Simulation summary

GGA-PBE predicts that ordered Ge$_{0.3}$Si$_{0.7}$ (Imm2) (+1.5% (001) biaxial strain) has a conduction-band effective mass of 0.27 m_e.
GGA-PBEsol gives CaF2 (P42/mnm) a frequency of the lowest Γ-point optical mode (negative values denote imaginary frequencies) of 49.17 cm^-1, an average high-frequency dielectric constant of 2.131, a n$_{avg}$ (long-wavelength limit, mean over directions) of 1.460 and a refractive index difference n$_e$ − n$_o$ of 0.034. In the lab, CaF2 (Fm-3m) shows an electronic permittivity of 2.05 and a size of the birefringence of 0.0025 (evaporated film, from columnar microstructure, optic axis normal to film). In the lab, CaF2 (fluorite) shows a refractive index of 1.434 (single crystal, average index).
GGA-PBE gives GaAlSbBi (P3m1) (+0.75% (0001) biaxial strain) (remark: without LO-TO splitting) a highest optical phonon frequency at Γ of 297 cm^-1.
r²SCAN predicts that WMgZn$_2$O$_6$ (I4/m) has a theoretical E$_g$ of 2.21 eV.